DFT results

transition-state theory on HSE06-D3(BJ)//r2SCAN+rVV10 run on hydroxylated α-Al2O3(0001), with 15.3 bridging OH per nm², reaction (O)2AlMe* + H2O → (O)2Al(OH)* + CH4 (co-reactant's ligand exchange; following O-H* + AlMe3 → O-AlMe2* + CH4 and then O-H* + O-AlMe2* → (O)2AlMe* + CH4; the grafted Al is bonded to two O and one OH of the surface), 1.37 nm² cell (remark: r2SCAN+rVV10 missed its lab check on barriers) finished: log10 k (s⁻¹) for barrier crossing from the adsorbed state, 300 °C = 2.1, log10 k (s⁻¹) for barrier crossing from the adsorbed state, 400 °C = 3.5